monoclinic Sr2Ca3Zn2 (space group C2/m) was studied in r2SCAN, where its ΔEf equals -0.11 eV atom⁻¹.